HSE06, with r²SCAN's spin-orbit correction predicts that SrPb4Te5 in Immm (wavelength: 850, thickness: 600, diameter: 5, bias: 1.2, gap: HSE06, bands: hse06) has a calculated absorber energy bandgap (Eg) in the photodiode of 0.60 eV.
HSE06, with r²SCAN's spin-orbit correction predicts that Sr2Bi2O7 in Imma (wavelength: 430, thickness: 400, diameter: 20, bias: 0.8, gap: HSE06, bands: semilocal) has a calculated absorber energy bandgap (Eg) in the photodiode of 1.71 eV.